formula, system, method, remark, "d(Al–Ta), mean over bonds between added atoms and substrate [angstrom]", "d(Ni–Ta), mean over bonds between added atoms and substrate [angstrom]"
Ta-capped CsCl-type NiAl(110) (thin melt-quenched cap), "26 atoms/nm² layer, averaged over 2 samples, 93 Å² surface cell", DFT-r2SCAN, a learned potential made the layer, 2.84, 2.79